1. La$_8$Co$_4$Ag intermetallic in C2/m, no. 12: DFT-r2SCAN DOS at E$_F$ 0.79 per eV per atom
2. NiPd$_{12}$In$_3$ intermetallic in P4/mmm, no. 123: DFT-r2SCAN DOS at E$_F$ 0.77 per eV per atom
3. YMgPtCu intermetallic in F$\bar{4}$3m, no. 216: DFT-r2SCAN DOS at E$_F$ 0.58 per eV per atom
4. NiAuSn$_2$ intermetallic in P$\bar{3}$m1, no. 164: DFT-r2SCAN DOS at E$_F$ 0.47 per eV per atom
5. PtGa$_5$ intermetallic in I4/mcm, no. 140: DFT-r2SCAN DOS at E$_F$ 0.13 per eV per atom
6. iridium telluride (IrTe$_2$) in P$\bar{3}$m1, no. 164: r2SCAN+rVV10 DOS at E$_F$ 0.57 per eV per atom
7. AgZnAl intermetallic in Imm2, no. 44: DFT-r2SCAN DOS at E$_F$ 0.20 per eV per atom
8. Pt$_3$Zn$_{10}$ intermetallic in Cm, no. 8: DFT-r2SCAN DOS at E$_F$ 0.23 per eV per atom